silicon, substitutional Ca, q = +1, S = 1/2, Ca displaced from the lattice site | r2SCAN (remark: rough, as its spin state depends on the k-points; rough, as an atom is too loosely held to be harmonic; its structure depends on the supercell's size) | k_stretch(Ca–Si) for the 2 nearest Si neighbouring Ca or its starting site 4.4 eV/Å² | radial force constant for the 3rd to 4th shortest Ca–Si contacts (counting Si atoms neighbouring Ca or its unrelaxed site) 2.8 eV/Å²